Relaxed structures from a DFT study of a neutral Si atom on C's site in clean diamond(001)-2×1

They can include metastable forms and reference structures, such as a clean host or a free molecule. Learned potentials proposed many of the starting structures, and made any amorphous part.

A slab (C223H16Si), relaxed in r2SCAN+rVV10 with the first 48 atoms held:
240
Lattice="10.0618 0 0 0 10.0618 0 0 0 25" pbc="T T F"
H 1.184 0 6
H 3.847 0 6
H 6.215 0 6
H 8.878 0 6
H 1.184 2.515 6
H 3.847 2.515 6
H 6.215 2.515 6
H 8.878 2.515 6
H 1.184 5.031 6
H 3.847 5.031 6
H 6.215 5.031 6
H 8.878 5.031 6
H 1.184 7.546 6
H 3.847 7.546 6
H 6.215 7.546 6
H 8.878 7.546 6
C 0.8 0 7.01
C 4.231 0 7.01
C 5.831 0 7.01
C 9.262 0 7.01
C 0.8 2.515 7.01
C 4.231 2.515 7.01
C 5.831 2.515 7.01
C 9.262 2.515 7.01
C 0.8 5.031 7.01
C 4.231 5.031 7.01
C 5.831 5.031 7.01
C 9.262 5.031 7.01
C 0.8 7.546 7.01
C 4.231 7.546 7.01
C 5.831 7.546 7.01
C 9.262 7.546 7.01
C 1.258 1.258 7.785
C 3.773 1.258 7.785
C 6.289 1.258 7.785
C 8.804 1.258 7.785
C 1.258 3.773 7.785
C 3.773 3.773 7.785
C 6.289 3.773 7.785
C 8.804 3.773 7.785
C 1.258 6.289 7.785
C 3.773 6.289 7.785
C 6.289 6.289 7.785
C 8.804 6.289 7.785
C 1.258 8.804 7.785
C 3.773 8.804 7.785
C 6.289 8.804 7.785
C 8.804 8.804 7.785
C 2.504 1.246 8.61
C 7.548 1.257 8.629
C 2.516 3.773 8.621
C 7.547 3.773 8.63
C 2.504 6.301 8.61
C 7.548 6.289 8.629
C 2.514 8.804 8.628
C 7.547 8.804 8.628
C 5.052 1.246 8.771
C -0.001 1.257 8.786
C 0 3.773 8.788
C 5.034 3.773 8.782
C -0.001 6.289 8.786
C 5.052 6.3 8.771
C 0 8.804 8.786
C 5.035 8.804 8.785
C 2.504 2.483 9.525
C 2.504 5.063 9.525
C 0 -0.001 9.641
C 7.549 -0.001 9.555
C 5.047 2.488 9.615
C 7.549 2.514 9.557
C 10.06 2.514 9.642
C 7.549 5.032 9.557
C 10.06 5.033 9.642
C 5.047 5.059 9.615
C 0 7.547 9.641
C 7.549 7.547 9.555
C 2.513 7.553 9.553
C 5.037 7.552 9.64
C 2.513 10.055 9.553
C 5.037 10.056 9.64
C 3.755 2.372 10.391
C 3.755 5.175 10.391
C 8.794 -0.001 10.493
C 1.263 2.509 10.495
C 6.307 2.511 10.497
C 8.794 2.515 10.496
C 1.263 5.037 10.495
C 6.307 5.036 10.497
C 8.794 5.032 10.496
C 1.267 7.549 10.493
C 6.304 7.549 10.494
C 8.794 7.547 10.493
C 3.765 7.57 10.496
C 3.765 10.038 10.496
C 1.267 10.059 10.493
C 6.304 10.059 10.494
C 3.76 1.216 11.375
C 1.267 1.254 11.387
C 6.306 1.254 11.388
C 8.793 1.256 11.387
C 1.229 3.773 11.401
Si 3.766 3.773 11.39
C 6.346 3.773 11.404
C 8.795 3.773 11.392
C 1.267 6.292 11.387
C 3.76 6.331 11.375
C 6.306 6.292 11.388
C 8.793 6.291 11.387
C 1.269 8.804 11.386
C 3.763 8.804 11.385
C 6.305 8.804 11.388
C 8.793 8.804 11.386
C 2.509 1.251 12.282
C 5.039 1.252 12.282
C 7.551 1.255 12.283
C 10.06 1.255 12.282
C 7.573 3.773 12.283
C 10.04 3.773 12.281
C 2.509 6.295 12.282
C 5.039 6.294 12.282
C 7.551 6.291 12.283
C 10.06 6.291 12.282
C 0 8.804 12.28
C 2.515 8.804 12.28
C 5.034 8.804 12.281
C 7.549 8.804 12.281
C 2.372 3.773 12.39
C 5.178 3.773 12.387
C 2.485 2.5 13.202
C 5.066 2.501 13.215
C 7.555 2.511 13.173
C 10.057 2.51 13.186
C 2.485 5.046 13.202
C 5.066 5.046 13.215
C 7.555 5.036 13.173
C 10.057 5.036 13.186
C 0 7.548 13.18
C 2.513 7.548 13.168
C 5.035 7.548 13.181
C 7.549 7.548 13.168
C 0 10.06 13.18
C 2.513 10.06 13.168
C 5.035 10.06 13.181
C 7.549 10.06 13.168
C 3.753 0 14.065
C 1.264 2.497 14.092
C 3.753 2.514 14.076
C 6.327 2.498 14.091
C 8.786 2.511 14.072
C 1.264 5.049 14.092
C 3.753 5.032 14.077
C 6.327 5.048 14.091
C 8.786 5.035 14.072
C 1.276 7.549 14.069
C 3.753 7.546 14.065
C 6.314 7.549 14.069
C 8.785 7.548 14.068
C 1.276 10.06 14.069
C 6.314 10.06 14.069
C 8.785 10.06 14.068
C 1.27 1.249 14.971
C 6.321 1.249 14.971
C 3.753 1.256 14.961
C 8.784 1.254 14.963
C 1.274 3.773 14.969
C 3.753 3.773 14.963
C 6.318 3.773 14.968
C 8.784 3.773 14.961
C 1.27 6.297 14.971
C 3.753 6.291 14.961
C 6.321 6.297 14.971
C 8.784 6.293 14.963
C 1.277 8.804 14.959
C 3.753 8.804 14.956
C 6.312 8.804 14.959
C 8.784 8.804 14.959
C 5.034 1.255 15.78
C 10.058 1.251 15.787
C 5.034 3.773 15.78
C 10.059 3.773 15.784
C 5.034 6.291 15.78
C 10.058 6.295 15.787
C -0.001 8.804 15.781
C 5.032 8.804 15.776
C 2.515 1.255 15.933
C 7.551 1.252 15.938
C 2.514 3.773 15.934
C 7.55 3.773 15.936
C 2.515 6.292 15.933
C 7.551 6.295 15.938
C 2.516 8.804 15.929
C 7.549 8.804 15.933
C 5.033 2.514 16.617
C 10.06 2.513 16.621
C 5.033 5.032 16.617
C 10.06 5.033 16.621
C 5.032 7.548 16.617
C 10.059 7.549 16.622
C 5.032 10.061 16.617
C 10.06 10.059 16.623
C 2.516 2.514 16.875
C 7.549 2.514 16.878
C 2.516 5.032 16.875
C 7.549 5.032 16.878
C 2.516 7.548 16.874
C 7.55 7.549 16.879
C 2.516 10.061 16.874
C 7.55 10.059 16.879
C 3.863 -0.001 17.675
C 1.169 2.514 17.677
C 3.863 2.515 17.675
C 6.201 2.515 17.676
C 8.894 2.514 17.681
C 1.169 5.032 17.677
C 3.863 5.031 17.675
C 6.201 5.031 17.676
C 8.894 5.032 17.681
C 1.17 7.548 17.677
C 3.863 7.547 17.675
C 6.2 7.548 17.676
C 8.894 7.549 17.683
C 1.17 10.061 17.677
C 6.2 10.061 17.676
C 8.894 10.059 17.683
C 0.701 1.257 18.362
C 4.333 1.257 18.359
C 5.73 1.257 18.36
C 9.365 1.256 18.365
C 0.7 3.773 18.361
C 4.333 3.773 18.359
C 5.73 3.773 18.36
C 9.365 3.773 18.363
C 0.701 6.29 18.362
C 4.333 6.289 18.359
C 5.73 6.289 18.36
C 9.365 6.29 18.364
C 0.703 8.804 18.365
C 4.332 8.804 18.36
C 5.73 8.804 18.361
C 9.366 8.804 18.368
